{"formula": "rubidium chloride", "sg": "Fm-3m, no. 225", "case": "using the KCl cell parameters", "xc": "r2SCAN", "calculated minimum direct band gap [eV]": 6.042, "observed": "unstrained RbCl (Fm-3m): band gap = 8.3 eV"}